Crystal & Case & Theory & Remark & Result \\
\hline
one helium atom on suspended monolayer 1H-MoS$_2$ with a single top-side sulfur vacancy & in its physisorption well on the upper side & HSE06-D3(BJ) on r²SCAN+rVV10 geometries & - & theoretical band gap at Γ for a periodic sheet of 80 atoms 1.72 eV \\
reaction Mo(EtCp)2* + O* → Mo(EtCp)* + cyclo[C(CH2CH3)(O)CHCHCHCH]* on Mo(110) & - & harmonic transition-state theory on optB88-vdW//rev-vdW-DF2 & the same calculation in rev-vdW-DF2 missed its lab check on barriers; the saddle is only one stage's, and another may be higher; a lower path, on which other bonds change too, may exist; DFT didn't follow the whole path & lg(k$_f$/s⁻¹) at 200 °C, site-normalised, unit coverages -18.5; lg(k$_f$/s⁻¹) at 300 °C, site-normalised, unit coverages -13.1; lg(k$_f$/s⁻¹) at 400 °C, site-normalised, unit coverages -9.3; log10 of the backward rate constant in site⁻¹ s⁻¹ at 300 °C and unit coverages 1.9 \\
gaseous Ru(CO)4(NMe3) & name: tetracarbonyl(trimethylamine)ruthenium & ωB97X-D3(BJ) & - & Hirshfeld charge on Ru 0.17 e; minimum Hirshfeld charge on a single CO ligand -0.12 e; most positive stockholder (Hirshfeld) charge on a single carbon monoxide ligand -0.05 e; Hirshfeld charge on the trimethylamine ligand 0.23 e \\
bare Ru(0001) & reaction HfCpCl3 → Hf(C5H5)Cl2* + Cl* (HfCpCl3 = trichloro(cyclopentadienyl)hafnium) at a full inhibitor layer of bis(dimethylamino)dimethylsilane (bound by SiMe2(NMe2)2 → SiC6H17N2* + ½ H2; 1.9 per nm²), 1.57 nm² cell & optB88-vdW//r²SCAN+rVV10 & not checked against measurements; the inhibitors move aside, over an unknown barrier; the top may be a constrained point on the way into the layer & TS energy relative to separated reactants 0.59 eV; transition-state energy difference between the inhibited and uninhibited surfaces (inhibited − uninhibited, each at its best site) 2.88 eV \\
gas-phase dissociative electron attachment e⁻ + Me2SO2 → CH3SO2 + CH3⁻ & parent molecule: dimethyl sulfone & PBE0-D3(BJ)//ωB97X-D3(BJ) & not checked against measurements & thermodynamic threshold energy at 0 K 2.99 eV \\
second transition state for Si–O bond cleavage by aqueous F⁻ in the SiO$_2$ cluster model SiF$_3$-OSi(OH)$_2$F & 3 further explicit waters, etchant at 1 mol/L, associative path; at this point: Si-O forms & B3LYP-D4/C-PCM & - & d(Si–O) for the bond to the leaving group 1.670 Å; abs(ν$_{imag}$) 87 cm^-1; forming Si–O bond distance 2.905 Å; entering group–reaction centre–leaving group angle 76 ° \\
the gas-phase reaction AlMe2F → AlMeF + Me & - & a collision-limit estimate on ωB97M(2)//PBE0-D3(BJ) & not checked against measurements & common logarithm of an upper bound on the high-pressure-limit rate constant in s⁻¹ at 200 °C -21.2; common logarithm of an upper bound on the high-pressure-limit rate constant in s⁻¹ at 300 °C -14.4; common logarithm of an upper bound on the high-pressure-limit rate constant in s⁻¹ at 400 °C -9.7 \\
CHNH adsorbed on NiAl(110) exposing both Al and Ni atoms & - & r²SCAN+rVV10//rev-vdW-DF2 & the same calculation in rev-vdW-DF2 missed its lab check & E$_{form}$ (ref. CH$_4$(g), NH$_3$(g), H$_2$(g)) 1.51 eV \\
elementary step Ta(NH$_2$)F$_5$* → Ta(NH)F$_5$* + H* on the N-terminated (10-11) surface of ε-phase TaN & - & harmonic transition-state theory on rev-vdW-DF2 & this method missed its lab check on barriers; the barrier may be far too high, as the path may not begin at the reactant's lowest pose; further bonds break past the saddle & log10 of the backward rate constant in site⁻¹ s⁻¹ at 300 °C and unit coverages -11.6 \\
the reaction HCO* → CH* + O* on Si-terminated tetragonal MoSi2(112) & - & harmonic transition-state theory on rev-vdW-DF2 & this method missed its lab check on barriers; the surface itself rearranges & log10 of the backward rate constant in site⁻¹ s⁻¹ at 300 °C and unit coverages -6.3 \\
Cl at the Σ27 (115)[1-10] symmetric tilt grain boundary in fcc Cu & one solute atom per 1.00 nm² & PBEsol & the same calculation in r2SCAN missed its lab check & lowest segregation energy, referenced to a substitutional site in bulk Cu (negative values favour segregation) -0.45 eV \\
TiO$_2$ in the rutile structure with Er on 2 of the Ti sites and 1 O site left vacant in 8 formula units & most stable arrangement identified, unstressed, Imm2 (No. 44) & r²SCAN+rVV10 & not checked against measurements & mean distance between titanium and its coordinating neighbours 1.906 Å; shortest Ti–X bond (X = any bonded atom) 1.764 Å; effective coordination number of Ti 4.9; largest titanium shift from the ideal position 0.44 Å; mean distance between erbium and its coordinating neighbours 2.212 Å; shortest Er–X bond (X = any bonded atom) 2.179 Å \\